First-principles data

Q: What does the study of a defect (r²SCAN+rVV10, along one configuration coordinate) give for Ga on As's site in realgar (As4S4) [P21/c]?
A: The full width at half height of the defect luminescence band at 300 K is 0.36 eV and the Huang-Rhys factor of the defect is 32.2.